Calculated properties

With optB88-vdW//r²SCAN+rVV10, we obtain for the reaction O-[C3H9Si]* + WF6 → O-WF5* + [C3H9Si]F at a full inhibitor layer of (dimethylamino)trimethylsilane (bound by SiMe3(NMe2) + H* → SiC3H9* + C2H7N; 2.8 per nm²), less one molecule per cell, on a-SiO2 (4.1 OH/nm²) (1.45 nm² periodic slab model) (remark: not checked against measurements; one patch of a glass that a learned potential made; the slab has a lower form) an apparent activation energy relative to the separated reactants of 1.48 eV, an activation barrier from the adsorbed state of 1.99 eV, an energy of the adsorbed products relative to the separated reactants of -0.74 eV and a net reaction energy with reactants and products at infinite separation of -0.05 eV.
With HSE06 on r²SCAN geometries, we obtain for a Zn atom (bonded to 4 O; 3.69 Å from the defect) at interstitial H (charge +1; as a hydroxyl; nearest metals In at 2.5 Å, In at 2.6 Å, In at 2.7 Å, In at 2.7 Å and In at 3.0 Å) in non-crystalline In–Ga–Zn oxide with [In]:[Ga]:[Zn] = 5:1:3 (remark: such values missed their lab check; a learned potential made the glass) a ⁶⁷Zn quadrupolar coupling constant C_Q of -16.3 MHz.